{"compound": "orthorhombic BaCu2HfTe4", "space_group": "I222, #23", "method": "r2SCAN", "average volume per atom [Å³/atom]": 33.5}
{"compound": "orthorhombic ordered Sn0.5Ge2.5Pb", "space_group": "Cmm2, #35", "method": "LDA", "average volume per atom [Å³/atom]": 26.8}
{"compound": "cubic TaRuAs", "space_group": "F-43m, #216", "method": "MS2", "average volume per atom [Å³/atom]": 17.2}
{"compound": "monoclinic NiWB2", "space_group": "Pm, #6", "method": "r²SCAN+rVV10", "average volume per atom [Å³/atom]": 9.2}